formula, symmetry, functional, result
La5Pt3, P63/mcm, r2SCAN, theoretical band gap 0.00 eV
Cu2Pt4Rh3, C2/m, r2SCAN, absorptive part of the interband relative permittivity at 3 eV 14; absorptive part of the interband relative permittivity at 5 eV 5.0
AgCu3F12K4, I4/mmm, r2SCAN+U, largest sphere-integrated spin magnetisation 0.89 Bohr magnetons
KO12Rb4U3, Im-3m, HSE06, theoretical band gap 0.00 eV